Calculated properties

With DD-RSH-CAM, we obtain for Bi at the Ga position in GaAlSb2 (P-4m2, tetragonal) (alloy with an ordered atomic arrangement) (remark: spin-orbit coupling matters here, and is left out; a charge may not be stable) a (+2/+1) double donor level above the valence band of 0.13 eV and a (+2/+1) double donor level below the conduction band of 1.03 eV.

With G0W0 from r2SCAN + r2SCAN relaxation energies, we obtain for Ir at the Nb position in ζ-Nb2O5 (remark: spin-orbit coupling matters here, and is left out; less sure for a partly filled d or f shell; the host's gap is unsure; a doubtful quasiparticle; not converged with the cell's size; not checked against measurements) a (+4/+3) transition level above the valence band of 0.48 eV.

Calculations on the C interstitial in γ-InSe (R3m, rhombohedral) with HSE06 hybrid DFT (remark: a lower state may be missing; this method missed its lab check) yield a (0/−1) acceptor level above the valence band of 0.61 eV and a (0/−1) acceptor level below the conduction band of 0.53 eV.

With G0W0 from r2SCAN + r2SCAN+rVV10 relaxation energies, we obtain for Pt at the Zn position in MgZnSe2 (P-4m2, tetragonal) (alloy with an ordered atomic arrangement) (remark: spin-orbit coupling matters here, and is left out; less sure for a partly filled d or f shell; the host's gap may be too narrow; not converged with the cell's size; not checked against measurements) a (−1/−2) double acceptor level above the valence band of 2.76 eV.

With DD-PBE0 on r2SCAN geometries, we obtain for an extra Ti atom in organosilicate glass (SiCOH) with one methyl group to each Si (mean over cells' lowest sites) (remark: not checked against measurements; the glass is a bond-switching model) a (+2/+1) double donor level above the valence band of 5.04 eV.

With DD-r2SCAN, we obtain for B on Si's site next to S on Si's site in diamond cubic Si (Fd-3m) (in its lowest form at each charge) a (+1/0) donor level above the valence band of 0.74 eV, a pressure coefficient of the (+1/0) transition level relative to the valence band maximum of -7 meV/GPa and a pressure coefficient of E_C − ε(+1/0) of -10 meV/GPa.

Calculations on the O interstitial adjacent to the O interstitial in β-Si3N4 (P63/m, hexagonal) (overall spin moment 0 μB when the defect charge is 0, 1 μB when it is -1, metastable arrangement when it is 0) with r2SCAN meta-GGA (remark: this method missed its lab check) yield a (0/−1) acceptor level above the valence band of 1.06 eV and a (0/−1) acceptor level below the conduction band of 3.93 eV.

Calculations on Nb at the Al position in In3AlAs4 (P-43m, cubic) (alloy with an ordered atomic arrangement) with HSE06 hybrid DFT (remark: spin-orbit coupling matters here, and is left out; less sure for a partly filled d or f shell) yield a (+1/0) donor level above the valence band of 0.50 eV and a (+1/0) donor level below the conduction band of 0.53 eV.

Calculations on the F interstitial adjacent to S at the C position in 4H-SiC (ground-state configuration in each charge state) with HSE06 hybrid DFT (remark: not checked against measurements) yield a (0/−1) acceptor level above the valence band of 3.07 eV, a pressure coefficient of the (0/-1) transition level relative to the valence band maximum of 5 meV/GPa and a pressure coefficient of E_C − ε(0/-1) of -3 meV/GPa.

Calculations on the Fe_Mo+O_S complex, two substituents on neighbouring sites, in isolated free-standing monolayer 2H-MoS2 with HSE06 hybrid DFT (remark: such values missed their lab check) yield a (−1/−2) double acceptor level above the valence band of 2.39 eV, a (−1/−2) double acceptor level below the conduction band of -0.17 eV and an ε(-1/-2) vs. vacuum of -3.99 eV.

With r2SCAN with HSE06 band edges, we obtain for interstitial Co in Aurivillius-phase SrBi2Ta2O9 (Cmc21) (remark: a lower state may be missing; less sure for a partly filled d or f shell; an unsure finite-size correction; the host's gap is unsure) a (+5/+4) transition level above the valence band of 0.83 eV and a (+5/+4) transition level below the conduction band of 2.94 eV.

With HSEsol, we obtain for Li at the Zn position adjacent to Li at the Zn position in ZnO (ground-state configuration in each charge state) (remark: the pair may not be bound; not checked against measurements) a (−1/−2) double acceptor level above the valence band of 0.95 eV, a pressure coefficient of the (-1/-2) transition level relative to the valence band maximum of -16 meV/GPa and a pressure coefficient of E_C − ε(-1/-2) of 31 meV/GPa.